{"compound": "(102) SrHfPt surface", "space_group": "No. 129", "system": "outermost layer Hf, subsurface Pt", "method": "r2SCAN", "electron work function [eV]": 3.02}
{"compound": "Ag2CdSnSeS3", "space_group": "No. 8", "system": "sulfur vacancy, site 4b at 0.37 0.26 0.24", "method": "r2SCAN+rVV10 with HSE06 band edges", "remark": "further charges may be stable", "zero-phonon transition energy for hole capture by the q = +1 defect [eV]": 0.62, "E_rel (h⁺ capture at q = +1) [eV]": 0.20, "average phonon energy ⟨ħω⟩ for hole trapping at a defect of charge +1 [meV]": 19, "lower bound on the Huang–Rhys factor S for hole capture in charge state +1": 10.4, "classical barrier for nonradiative hole capture in charge state +1 [eV]": 0.22, "peak emission energy Eem for hole capture at charge +1 (if radiative) [eV]": 0.42}
{"compound": "(010) C6H12ClCuNO5 surface", "space_group": "No. 9", "system": "outermost layer H, subsurface Cl, O, CuCH2, H, OH, N, O, C, C and C2H2, from the bulk band edges", "method": "HSE06", "valence band maximum below the vacuum level [eV]": 7.83}
{"compound": "germanium monoxide", "space_group": "No. 29", "system": "sulfur substitutional on oxygen", "method": "r2SCAN+rVV10 with HSE06 band edges", "remark": "further charges may be stable", "transition level ε(2-/0) measured from the VBM [eV]": 2.23, "transition level ε(2-/0) measured down from the CBM [eV]": 0.48}